the reaction CH3CH(CH3)OH* → CH3CH(CH3)O* + H* on Mo(110) precovered with 2.3 acac per nm² (1.75 nm² cell, acac: acetylacetonate) was studied in harmonic transition-state theory on rev-vdW-DF2 (remark: this method missed its lab check on clean surfaces' barriers; the layer has a lower arrangement that the search missed; any barrier to entering the layer is left out; may be too fast, as any rise to the separated fragments isn't counted), where its decadic logarithm of the reactive sticking coefficient at 300 °C in the absence of blocking by the layer equals -0.2.
the reaction H2O* → OH* + H* on Ru(10-15) precovered with 0.6 cymene per nm² (1.69 nm² cell, cymene: p-cymene) was studied in harmonic transition-state theory on RPBE//rev-vdW-DF2 (remark: the search may have missed a lower arrangement of the layer; any barrier to entering the layer is left out), where its decadic logarithm of the reactive sticking coefficient at 300 °C in the absence of blocking by the layer equals -7.0.